First-principles data

When YHf4N6 (Cmcm, #63) is calculated with r2SCAN, the average volume per atom is 12.4 Å³ per atom.
When Sr4Cu2ScInO6Se2(111) (P2_1/m, #11) is calculated with r2SCAN, the surface formation energy is 0.82 J/m2.